Calculated properties

Cd2Sn2PSb3 in C2, neutral v_Cd defect, 32-atom host supercell by DFT-PBEsol → average outward displacement of the defect's nearest neighbors -0.407 Å, maximum change in position of a host atom 0.530 Å
PdGaO2 in P6_3/mmc, neutral v_Pd defect, 32-atom host supercell by DFT (r2SCAN) → average outward displacement of the defect's nearest neighbors 0.033 Å, maximum change in position of a host atom 0.047 Å
Sn2Ge5 in P1, neutral Ge_Sn defect (site 2 of 4), 28-atom host supercell by DFT (r2SCAN) → average outward displacement of the defect's nearest neighbors -0.130 Å, maximum change in position of a host atom 0.146 Å
Ti3Fe8Pt in P3m1, neutral Ti_Fe defect (site 2 of 4), 36-atom host supercell by DFT (r2SCAN) (remark: doubtful) → average outward displacement of the defect's nearest neighbors 0.044 Å, maximum change in position of a host atom 0.093 Å
SbS in P-3m1, neutral v_S defect (site 3 of 3), 36-atom host supercell by rev-vdW-DF2 → average outward displacement of the defect's nearest neighbors -0.247 Å, maximum change in position of a host atom 0.340 Å
TaW3Se8 in Imm2, neutral Ta_W defect (site 2 of 2), 24-atom host supercell by r2SCAN+D3(BJ) → average outward displacement of the defect's nearest neighbors 0.029 Å, maximum change in position of a host atom 0.058 Å
HfPt3S3Se5 in Cm, neutral v_Se defect (site 2 of 5), 24-atom host supercell by r2SCAN+D3(BJ) → average outward displacement of the defect's nearest neighbors 0.090 Å, maximum change in position of a host atom 0.145 Å
InNiSn in F-43m, neutral In-on-Ni antisite, 24-atom cell by DFT (r2SCAN) → average outward displacement of the defect's nearest neighbors 0.205 Å, maximum change in position of a host atom 0.212 Å
Ca3La5Se8 in R-3m, neutral Ca-on-Se antisite (next to 3 Ca and 3 La), 32-atom cell by DFT (r2SCAN) → average outward displacement of the defect's nearest neighbors 0.193 Å, maximum change in position of a host atom 0.423 Å
Fe4Pt5 in I4/mmm, neutral Pt vacancy (next to 6 Fe and 6 Pt), 27-atom cell by DFT (r2SCAN) → average outward displacement of the defect's nearest neighbors -0.071 Å, maximum change in position of a host atom 0.175 Å
Li3As in P63/mmc, neutral As vacancy, 24-atom cell by DFT (r2SCAN) → average outward displacement of the defect's nearest neighbors 0.079 Å, maximum change in position of a host atom 0.299 Å
CrPd2Au in P4/mmm, neutral Au_Pd defect, 32-atom host supercell by DFT (r2SCAN) → average outward displacement of the defect's nearest neighbors 0.022 Å, maximum change in position of a host atom 0.040 Å
ZrPd12Bi3 in P4/mmm, neutral v_Bi defect (site 2 of 2), 32-atom host supercell by DFT (r2SCAN) → average outward displacement of the defect's nearest neighbors -0.067 Å, maximum change in position of a host atom 0.217 Å
Ta4NbCN4 in P3m1, neutral Ta_Nb defect, 40-atom host supercell by DFT (r2SCAN) → average outward displacement of the defect's nearest neighbors -0.010 Å, maximum change in position of a host atom 0.012 Å
Ba2Ag3ZnAl4 in P-4m2, neutral Zn_Al defect (site 3 of 3), 30-atom host supercell by DFT (r2SCAN) → average outward displacement of the defect's nearest neighbors 0.325 Å, maximum change in position of a host atom 0.617 Å
InGa3Al2N6 in P3m1, neutral v_N defect (site 4 of 6), 36-atom host supercell by DFT (r2SCAN) → average outward displacement of the defect's nearest neighbors -0.015 Å, maximum change in position of a host atom 0.038 Å